Q: What does PET-OMat-S (machine-learned potential) give for MgHg2S2Se (Cmc21) (remark: without LO-TO splitting)?
A: The highest Γ-point phonon frequency is 327 cm-1.

Task: estimate the PBEsol result for Sr₃Ag₂Zn₂Sb₄ (P-3m1) (remark: without LO-TO splitting).
Answer: highest Γ-point phonon frequency 179 cm-1

Q: What does PET-MAD-S 1.6 (machine-learned potential) give for ScVSb (I4/mmm) (remark: without LO-TO splitting)?
A: The highest Γ-point phonon frequency is 265 cm-1.

Task: estimate the PBEsol result for InCuAl2O4 (P-6m2) (remark: without LO-TO splitting).
Answer: highest Γ-point phonon frequency 784 cm-1

Q: What does BEEF-vdW give for MgCuP (P4/nmm) (remark: without LO-TO splitting)?
A: The highest Γ-point phonon frequency is 332 cm-1.

Q: What does PBEsol give for an atomically thin sheet of TiSSe (remark: without LO-TO splitting)?
A: The highest Γ-point phonon frequency is 371 cm-1.

Q: What does PBEsol give for Y₂ZrO₂ (I4/mmm) (remark: without LO-TO splitting)?
A: The highest Γ-point phonon frequency is 567 cm-1.

Q: What does rVV10 give for C₁₀H₆N₄O₄ (Fmmm) (at 0.5 GPa) (remark: without LO-TO splitting)?
A: The highest Γ-point phonon frequency is 3132 cm-1.

Task: estimate the PBEsol result for Y₂MnNi₄As₃ (P-4m2) (remark: without LO-TO splitting).
Answer: highest Γ-point phonon frequency 295 cm-1

Q: What does PBEsol give for CaYSe₂ (R-3m) (remark: without LO-TO splitting)?
A: The highest Γ-point phonon frequency is 218 cm-1.

Q: What does r2SCAN give for an atomically thin sheet of PbFI (remark: without LO-TO splitting)?
A: The highest Γ-point phonon frequency is 333 cm-1.

Task: estimate the PET-OMAD-S+D3(BJ) (machine-learned potential) result for C₄H₁₁NO₂Te (Pmn2₁) (at 3 GPa) (remark: without LO-TO splitting).
Answer: highest Γ-point phonon frequency 3145 cm-1

Task: estimate the PET-OMat-S (machine-learned potential) result for RbLiAg₂Se₂ (C2/m) (remark: without LO-TO splitting).
Answer: highest Γ-point phonon frequency 488 cm-1

Q: What does r2SCAN give for Ag₂AuGa₄ (C2/m) (remark: without LO-TO splitting)?
A: The highest Γ-point phonon frequency is 207 cm-1.

Task: estimate the PET-OMat-S (machine-learned potential) result for InAl₃N₃Sb (Cm) (remark: without LO-TO splitting).
Answer: highest Γ-point phonon frequency 764 cm-1

Q: What does HSE06 give for Ti₂Ni₄ZnAl (P-3m1) (remark: without LO-TO splitting)?
A: The highest Γ-point phonon frequency is 382 cm-1.

Task: estimate the PET-OMat-S (machine-learned potential) result for ScTiAg₄ (P4/mmm) (remark: without LO-TO splitting).
Answer: highest Γ-point phonon frequency 218 cm-1

Task: estimate the WC result for SrCa2N2 (P-3m1) (remark: without LO-TO splitting).
Answer: highest Γ-point phonon frequency 401 cm-1

Q: What does PET-OMat-S (machine-learned potential) give for Fe₂PtPd₃Rh₂ (Pmmm) (remark: without LO-TO splitting)?
A: The highest Γ-point phonon frequency is 218 cm-1.

Q: What does PBEsol give for Tl₃AsSe₃ (R3m) (+2.25% [1-100] uniaxial strain) (remark: without LO-TO splitting)?
A: The highest Γ-point phonon frequency is 233 cm-1.

Task: estimate the PBEsol result for SnC (R3m) (remark: without LO-TO splitting).
Answer: highest Γ-point phonon frequency 651 cm-1

Q: What does PBEsol give for Cs₂Al₂Se₃S (Pm) (remark: without LO-TO splitting)?
A: The highest Γ-point phonon frequency is 472 cm-1.

Q: What does EAM (force field) give for Co4PdNi (Cm) (remark: without LO-TO splitting)?
A: The highest Γ-point phonon frequency is 293 cm-1.

Q: What does PBEsol give for Sr2AuAsO6 (C2/m) (remark: without LO-TO splitting)?
A: The highest Γ-point phonon frequency is 705 cm-1.